DFT results

crystal & case & method & remark & ε_vert(+2→+1) − E_VBM(In0.5Ga0.5As) [eV] & relaxation energy after the vertical transition from charge +2 to +1 [eV] & ε_vert(+1→+2) − E_VBM(In0.5Ga0.5As) [eV] & relaxation energy after the vertical transition from charge +1 to +2 [eV] & mass-weighted displacement ΔQ between charge states +2 and +1 [amu^½ Å] \\
\hline
arsenic on the gallium site near the interface of Al2O3 on cation-terminated In0.5Ga0.5As(001) & 9.3 Å into the In0.5Ga0.5As from interface 2, the lower cation-terminated (001) face of In0.5Ga0.5As against Al2O3, at a site bonded to 4 As & hybrid DFT (HSE06) & one site in one model; this method missed its lab check & 0.33 & 0.19 & -0.05 & 0.19 & 2.2 \\